First-principles data

Crystal  Symmetry  Case  Method  Remark  Result
TiSiC2  P6_3mc  -  PBEsol  -  lattice constant a 3.169 Å; lattice constant c 10.64 Å; density 3.589 g/cm³; mean distance to the nearest neighbour 1.928 Å; shortest distance from C to its first shell of neighbours 1.902 Å; longest distance from C to its first shell of neighbours 2.064 Å
HfZrI4Cl4  P2  lattice parameters set to HfZrBr4Cl4 values  PBE+D3(BJ)  doubtful  hole mass (harmonic mean over directions) 0.722 m_e